Calculated properties

formula; space group; functional; net magnetic moment μ [μB per atom]
RbPb2UBr8; P2/m; r2SCAN+U; 0.25
NiIr5S8; F-43m; DFT-r2SCAN; 0.00
KWF6; Immm; r2SCAN+U; 0.12
Zr4FeN2; Cmcm; DFT-r2SCAN; 0.00
TlCuAsO4; C2/c; r2SCAN+U; 0.00
MgTa4Se8; C2/m; DFT-r2SCAN; 0.00
Ag2PuBr8; C2/m; r2SCAN+rVV10; 0.00
CuVCl4; P2/m; r2SCAN+U+rVV10; 0.33
La2Co5Si4; Fmmm; DFT-r2SCAN; 0.35
Nb2CoRh5; Amm2; DFT-r2SCAN; 0.00
AgCu2Cl6; P-1; r2SCAN+rVV10; 0.33
ordered BaMg0.75Zn0.25; Pmm2; DFT-r2SCAN; 0.09
K2NiPd2O6; C2/m; r2SCAN+U; 0.00
Y3AuAl3; C2/m; DFT-r2SCAN; 0.07
NbMn2Al5; I4/mmm; DFT-r2SCAN; 0.60
Na3Mn2PuO6; C2/m; r2SCAN+U; 0.00
CoIrGa2; P4/mmm; DFT-r2SCAN; 0.16
RbNp3O9; Pm; DFT-r2SCAN; 0.15
Y2Co2NiB6; Cmmm; DFT-r2SCAN; 0.00
K3Cr(OH)6; R-3c; r2SCAN+U; 0.00
UNpMnFe; F-43m; DFT-r2SCAN; 0.00
BaYCuCoO5; P4mm; r2SCAN+U; 0.00
BaFeAgP; P4/nmm; DFT-r2SCAN; 0.00
La8CoAu2; C2/m; DFT-r2SCAN; 0.00